Computed values

formula, symmetry, theory, compression modulus [GPa], measured
Mg15Si, "P-6m2, No. 187", DFT (r2SCAN), 42, -
BaCsI3, "Pnma, No. 62", DFT (r2SCAN), 11, -
NiSn6Tm2, "Cmmm, No. 65", r²SCAN+rVV10, 75, -
La3Mg3Ni2, C2/m, DFT (r2SCAN), 46, -
Ga2Mn5Si, "I4/mmm, No. 139", DFT (r2SCAN), 127, -
NiO, "Fm-3m, No. 225", r²SCAN+U+rVV10, 219, bulk modulus 191 GPa
CCs3FO3, "R-3c, No. 167", r²SCAN+rVV10, 28, -
CdI2-type I2Mg, -, r²SCAN+rVV10, 18, -